Simulation summary

## gas-phase dissociative ionization e⁻ + SiMe2F2 → SiMe2F + F⁺ + 2 e⁻
PBE0-D3(BJ)//ωB97X-D3(BJ) results
remark: not checked against measurements
thermochemical threshold energy at 0 K: 24.18 eV

## diamond cubic Si (Fd-3m), interstitial Ta, charge 0, spin 1/2, about C3v symmetry, nucleus: Si with 4 Si at 2.35 to 2.48 Å and 1 Ta at 2.73 Å, 2.73 Å from the atom with the most spin, mean of 3 alike
DD-PBE0 on HSE06 geometries results
remark: sensitive to the k-mesh
net spin on the atom (in its Voronoi cell): 0.070 electrons

## decomposition of surface-bound CH3C(C)CC(CH)CH2 to surface-bound CH2C(C)CC(CH)CH2 and hydrogen adatom on Ru(10-15)
rev-vdW-DF2 results
C-H distance in the transition state (breaking bond): 1.53 Å
magnitude of the transition state's imaginary frequency (rigid slab): 831 cm-1
net Bader charge on the adsorbate in the transition state: -1.29 e
zero-point correction to the forward barrier: -0.11 eV

## layered hexagonal phase of GaN with a scandium cation fraction of 20.8%, constrained to stay flat, relaxed lattice parameters and positions (zero stress), one Ga38Sc10N48 SQS, no configurational averaging
r2SCAN+rVV10 results
lattice constant a: 3.396 Å
lattice constant c: 4.585 Å

## tetragonal (P42/nmc) Hf0.5Zr0.5O2 doped with 6.25 at.% Si (cation basis), relaxed lattice parameters and positions (zero stress), one Hf15Zr15Si2O64 SQS, no configurational averaging
r2SCAN+rVV10 results
remark: the tetragonal cell is distorted, and is tetragonal only on average
effective coordination number of Si: 4.0
mean bond length of Si: 1.674 Å
effective coordination number of Hf: 6.4
mean bond length of Hf: 2.126 Å
effective coordination number of Zr: 6.5
mean bond length of Zr: 2.137 Å

## polar Pca2₁ ZrO2 containing Al on 6.25% of cation sites together with compensating O-site vacancies on 1.56% of O sites, (111) film under +2% biaxial strain, one quasirandom Zr30Al2O63 supercell, lowest of the unconstrained polarization-reversal paths found, 32 f.u. reversed
DFT-LDA results
remark: not checked against measurements; the polar phase is strongly distorted
switching barrier: 55.0 meV per formula unit

## W(CO)6 on the clean, siloxane-closed (0001) surface of α-quartz SiO2, molecularly adsorbed at 0.70 per nm²
r2SCAN+rVV10 results
remark: not checked against measurements
adsorption energy (negative if bound): -0.37 eV

## BaNi2P4 (#71), crystal structure from r²SCAN, cell edges a, b, c in order of increasing length
HSE06 + Boltzmann transport with a constant mean free path results
remark: the same calculation in r2SCAN missed its lab check
apparent carrier density from the size of the mean Hall coefficient at 295 K: 0.969 ×10²² cm⁻³
Hall mobility at 295 K per nm of mean free path: 2.31 cm²/(V s)

## low-density amorphous InGaZnO4 (5.24 g/cm³) with one O atom replaced by N, O site originally coordinated by two Ga at 1.81 and 1.85 Å and one Zn at 2.01 Å
hybrid DFT (HSE06) results
remark: a learned potential made the glass; not checked against measurements, and a related check on crystals missed; a single hole may be bound too weakly; one site in one model; may include the glass's own relaxation
transition level below conduction band (+1/0): 1.26 eV
transition level above valence band (+1/0): 1.22 eV

## amorphous phase of In-Ga-Zn-O with 1:1:2 cation stoichiometry, O atom (of a hydroxyl; neighbours Ga at 1.91 Å (which has 4 O), Zn at 2.00 Å (4 O); H at 0.968 Å; 0.97 Å from the defect) at interstitial H (charge +1; as a hydroxyl; nearest metals Ga at 2.4 Å, Zn at 2.5 Å, Ga at 3.2 Å, In at 3.3 Å and In at 3.6 Å)
LAK on r2SCAN geometries results
remark: such values missed their lab check; a learned potential made the glass; the sign means little, as η is near 1
quadrupole coupling C_Q of ¹⁷O: -6.57 MHz
field-gradient asymmetry η: 0.93

## CaF2 (#225), O-for-F substitution (O_F)
DD-RSH-CAM results
remark: the carriers may be the host's own; a charge may not be stable; a further charge may be stable; this method missed its lab check
highest stable charge: 3 e

## an extra Sr atom in amorphous Si3N4, Fermi level at mid-gap
PBEsol on r2SCAN geometries results
remark: not checked against measurements; a learned potential made the glass; no lower charge was tried; the guest binds to a flaw of the glass in some cells
most stable charge state: 0.00 e

## O vacancy with added F near the amorphous HfO2/amorphous InGaZnO4 interface, 0.0 Å from interface 1 on the amorphous HfO2 side
DFT (r2SCAN) results
remark: one site in one model; shallow levels aren't counted; includes a wider rearrangement of the stack
stable charge across the gap of amorphous InGaZnO4: 1 e

## surface dissociation step CH2CHCCH* + * → CH2CHCC* + H* on Al/Ir-terminated IrAl(110)
r2SCAN+rVV10//rev-vdW-DF2 results
remark: the same calculation in rev-vdW-DF2 missed its lab check
activation barrier from the adsorbed reactant: 1.70 eV
energy of the transition state relative to the gas-phase reactant: -1.64 eV

## reaction MoF6* + H* → MoF5* + HF* on Si-terminated tetragonal MoSi2(112)
harmonic transition-state theory on optB88-vdW//rev-vdW-DF2 results
remark: the same calculation in rev-vdW-DF2 missed its lab check on barriers; a much lower path may exist; only an estimate, as no saddle converged; further bonds break past the saddle
log10 of the forward rate constant in s⁻¹ (200 °C, per site at unit coverages): -11.7
log10 of the forward rate constant in s⁻¹ (300 °C, per site at unit coverages): -7.2
log10 of the forward rate constant in s⁻¹ (400 °C, per site at unit coverages): -4.0
log10 of the backward rate constant in s⁻¹ (300 °C, per site at unit coverages): 0.7

## amorphous Al2O3 with 7.2 OH per 100 Å² of surface, reaction Hf(OtBu)4 → Hf(OtBu)3* + OtBu* (Hf(OtBu)4 = tetrakis(tert-butoxo)hafnium), 2.22 nm² supercell
HSE06-D3(BJ)//r2SCAN+rVV10 results
remark: r2SCAN+rVV10 missed its lab check on barriers; one patch of a glass that a learned potential made; the saddle may be that of another motion; the slab has a lower form
transition-state energy (relative to the separated reactants): -1.29 eV